DFT results

formula	space group	theory	ΔHf [eV atom⁻¹]
Ba2SrGa	P4/mmm	r2SCAN meta-GGA	-0.22
ScMg3	#194	r2SCAN meta-GGA	-0.03
Ni4Rh3Ir4	Immm	r2SCAN meta-GGA	0.01
K2AuH5	I4mm	r2SCAN meta-GGA	-0.22
La2Co3PdAs4	#115	r2SCAN meta-GGA	-0.83
Y2NiB10	#55	r2SCAN meta-GGA	-0.57
B2 TmIn	-	r2SCAN meta-GGA	-0.55
RbEu2I5	#14	r²SCAN+rVV10	-1.85